{"formula": "O(2×1)/W(110) with threefold-hollow adsorption at θ_O = 0.5", "case": "adsorbed product of the step AlMe3 → AlMe2* + Me*, coverage 0.88 per nm²", "xc": "r2SCAN on r2SCAN+rVV10 geometries", "remark": "the product may have lower forms", "work function Φ of the adsorbate/substrate system [eV]": 4.86}
{"formula": "bare Co(0001)", "case": "reacted AlHMe2 (split into CH3Al (on Co), H (on Co) and CH3 (on Co)), coverage 1.19 per nm²", "xc": "r2SCAN on r2SCAN+rVV10 geometries", "remark": "other products may be lower", "work function Φ of the adsorbate/substrate system [eV]": 4.26}
{"formula": "clean, distorted cubic TaN(100) surface", "case": "reacted CF3 (split into CF2 (on Ta) and F (on Ta)), coverage 0.65 per nm²", "xc": "r2SCAN on r2SCAN+rVV10 geometries", "remark": "the thin slab distorts; the surface is metastable, as it has a lower form; other products may be lower", "work function Φ of the adsorbate/substrate system [eV]": 4.19}
{"formula": "Ru(0001)-(2×2) with 0.25 ML of O in hcp sites", "case": "intact adsorbed CpH, coverage 0.99 per nm²", "xc": "r2SCAN on r2SCAN+rVV10 geometries", "remark": "a bond of the surface opens", "work function Φ of the adsorbate/substrate system [eV]": 4.33}
{"formula": "bare (111)-oriented platinum surface", "case": "intact adsorbed MeOH, coverage 0.94 per nm²", "xc": "r2SCAN on r2SCAN+rVV10 geometries", "work function Φ of the adsorbate/substrate system [eV]": 4.98}
{"formula": "clean TiN(100) surface", "case": "intact adsorbed NH, coverage 0.86 per nm²", "xc": "r2SCAN on r2SCAN+rVV10 geometries", "remark": "a bond of the surface opens", "work function Φ of the adsorbate/substrate system [eV]": 3.14}
{"formula": "bare Rh(111)", "case": "adsorbed product of the step OMe* → O* + CH3* (earlier: OMe is adsorbed alone), coverage 1.01 per nm²", "xc": "r2SCAN on r2SCAN+rVV10 geometries", "remark": "the product may have lower forms", "work function Φ of the adsorbate/substrate system [eV]": 5.00}
{"formula": "bare (110)-oriented copper surface", "case": "adsorbed product of the step N2H4 → NHNH2* + H* (N2H4 dissociates at a bond to H), coverage 0.93 per nm²", "xc": "r2SCAN on r2SCAN+rVV10 geometries", "remark": "the product may have lower forms", "work function Φ of the adsorbate/substrate system [eV]": 3.73}
{"formula": "O(2×1)/Mo(110) with threefold-hollow adsorption at θ_O = 0.5", "case": "reacted WCl5 (split into Cl4W (on Mo and O) and Cl (on Mo)), coverage 0.89 per nm²", "xc": "r2SCAN on r2SCAN+rVV10 geometries", "remark": "other products may be lower", "work function Φ of the adsorbate/substrate system [eV]": 5.46}
{"formula": "bare (111)-oriented iridium surface", "case": "intact adsorbed AlHMe2, coverage 0.98 per nm²", "xc": "r2SCAN on r2SCAN+rVV10 geometries", "remark": "at best metastable, as a reacted form is lower", "work function Φ of the adsorbate/substrate system [eV]": 4.92}
{"formula": "bare (111)-oriented aluminum surface", "case": "intact adsorbed CoCp(CO)2, coverage 0.91 per nm²", "xc": "r2SCAN on r2SCAN+rVV10 geometries", "remark": "partly dissociated, with a bond stretched by over 18%", "work function Φ of the adsorbate/substrate system [eV]": 4.25}